First-principles data

Formula, Symmetry, System, Method, Remark, Result, experiment
Ni3Ta, Pm-3n, "Ti substitutional on Ta, 1 in 8", r2SCAN, -, average DOS within approximately ±0.4 eV of the Fermi level 0.856 states/eV per atom, -
Ir2ZrSc, P4/mmm, -, TPSS, -, average DOS within approximately ±0.4 eV of the Fermi level 0.611 states/eV per atom, -
Ni14FeMo, P4/mmm, "neutral Fe-on-Ni antisite defect (site 4 of 5), 32-atom cell", r2SCAN, -, average DOS within approximately ±0.4 eV of the Fermi level 0.956 states/eV per atom; degree of spin polarisation around E_F -55.53 %; net magnetic moment of the simulation cell (spin only) 23.79 Bohr magnetons; maximum atom-resolved spin moment 3.267 Bohr magnetons, -
MoNbB2, Amm2, "vanadium substitutional on Nb, 1 in 7", r2SCAN, -, average DOS within approximately ±0.4 eV of the Fermi level 0.374 states/eV per atom, -
Cu4PdEr, F-43m, "Zn substitutional on Pd, 1 in 4", PBEsol, "doubtful: the cells may be in different spin or electronic states, so their differences needn't come from the stated change", average DOS within approximately ±0.4 eV of the Fermi level 1.116 states/eV per atom; degree of spin polarisation around E_F -58.78 %; net magnetic moment of the simulation cell (spin only) 10.87 Bohr magnetons; maximum atom-resolved spin moment 2.640 Bohr magnetons, -
1T-TaS2, -, "Ni substitutional on Ta, 1 in 9", PBEsol, -, average DOS within approximately ±0.4 eV of the Fermi level 0.533 states/eV per atom; net magnetic moment of the simulation cell (spin only) 0.000 Bohr magnetons; maximum atom-resolved spin moment 0.000 Bohr magnetons, -
Pt3CaP, C2/m, "neutral Ca vacancy, 30-atom cell", HSE06, -, average DOS within approximately ±0.4 eV of the Fermi level 0.324 states/eV per atom, -
Cr5V3, P4/mmm, -, HSE12s, -, average DOS within approximately ±0.4 eV of the Fermi level 0.566 states/eV per atom, -
TiPd2Au4, C2/m, "Sc substituting for Ti, 1 in 4", r2SCAN, -, average DOS within approximately ±0.4 eV of the Fermi level 0.476 states/eV per atom, -
Mo3Zr9Hf3C13F2, P1, far pair, PBEsol, -, average DOS within approximately ±0.4 eV of the Fermi level 0.264 states/eV per atom, -
MoV3, Fm-3m, "neutral Mo vacancy, 32-atom cell", LDA, -, average DOS within approximately ±0.4 eV of the Fermi level 1.381 states/eV per atom, -
Sc2SiS, Cmcm, -, r²SCAN+rVV10, -, average DOS within approximately ±0.4 eV of the Fermi level 0.478 states/eV per atom, -
TiAgAl2, P4/mmm, "neutral Ti-on-Ag antisite, 32-atom cell", PBEsol, -, average DOS within approximately ±0.4 eV of the Fermi level 0.609 states/eV per atom, -
Fe3LaSr2O9, P-3m1, -, PBEsol, -, average DOS within approximately ±0.4 eV of the Fermi level 0.329 states/eV per atom; degree of spin polarisation around E_F -49.70 %; maximum atom-resolved spin moment 2.615 Bohr magnetons, "Fe3LaSr2O9 (phase not stated): ordered moment 2.8 μB (for Fe, Fe5+ site, charge-ordered state, approximate, neutron diffraction)"
AlGa4Pd3Y2, P-4m2, -, MS-B86bl, -, average DOS within approximately ±0.4 eV of the Fermi level 0.481 states/eV per atom, -
CuZr4Se4S4, I-4m2, "O substitutional on S, 1 in 8", r2SCAN, -, average DOS within approximately ±0.4 eV of the Fermi level 0.313 states/eV per atom, -
rock-salt TiN, Fm-3m, -, LAK, -, average DOS within approximately ±0.4 eV of the Fermi level 0.429 states/eV per atom, -
Ni2B, I4/mcm, "Al substitutional on B, 6.25% Al", HISS, -, average DOS within approximately ±0.4 eV of the Fermi level 0.344 states/eV per atom, -
L12 Pt3Sn, Pm-3m, "Co substituting for Pt, 1 in 24", PBEsol, -, average DOS within approximately ±0.4 eV of the Fermi level 0.398 states/eV per atom; degree of spin polarisation around E_F -19.74 %; maximum atom-resolved spin moment 1.243 Bohr magnetons, -
Ru4WTi5, P4/mmm, -, PBEsol, -, average DOS within approximately ±0.4 eV of the Fermi level 0.491 states/eV per atom, -
L12 Ru3Nb, -, "Si substitutional on Nb, 12.5% Si", PBEsol, -, average DOS within approximately ±0.4 eV of the Fermi level 1.079 states/eV per atom, -
Ru6NbTa2Ti3, I4mm, "neutral Ta-on-Ti antisite defect (site 2 of 3), 24-atom cell", HSE06, -, average DOS within approximately ±0.4 eV of the Fermi level 0.792 states/eV per atom, -
NbW2S3Te3, Cm, "neutral W vacancy (10-fold site), 27-atom cell", vdW-DF3-opt2, -, average DOS within approximately ±0.4 eV of the Fermi level 0.460 states/eV per atom, -
kagome V3KSb5, -, "Ga substitutional on Sb (6-fold site), 1 in 15", r2SCAN, -, average DOS within approximately ±0.4 eV of the Fermi level 0.519 states/eV per atom, -
In10N2As5PSb2, Pm, -, HSE06, -, average DOS within approximately ±0.4 eV of the Fermi level 0.061 states/eV per atom, -
AlCu3Ni4, Pmm2, "neutral Ni-on-Cu antisite defect (site 2 of 3), 32-atom cell", HSEsol, -, average DOS within approximately ±0.4 eV of the Fermi level 0.484 states/eV per atom, -
Tl2Co3O8, C2/m, -, r²SCAN+rVV10, -, average DOS within approximately ±0.4 eV of the Fermi level 0.548 states/eV per atom; degree of spin polarisation around E_F -40.17 %; maximum atom-resolved spin moment 0.316 Bohr magnetons, -
SnPd6Mg5, P2/m, -, optB86b-vdW, -, average DOS within approximately ±0.4 eV of the Fermi level 0.384 states/eV per atom, -
NbTi5C2N4, P3m1, -, r²SCAN+D3(BJ)-ATM, -, average DOS within approximately ±0.4 eV of the Fermi level 0.329 states/eV per atom, -
GaInAsSb, P4mm, "Ge substitutional on As, 1 in 8", r2SCAN, -, average DOS within approximately ±0.4 eV of the Fermi level 0.351 states/eV per atom, -
PtSSe, P-3m1, "neutral Se-on-S antisite, 24-atom cell", r²SCAN+D3(BJ), -, average DOS within approximately ±0.4 eV of the Fermi level 0.123 states/eV per atom, -
rhombohedral Bi, R-3m, "Be substituting for Bi, 1 in 32", HSE06, -, average DOS within approximately ±0.4 eV of the Fermi level 0.196 states/eV per atom, -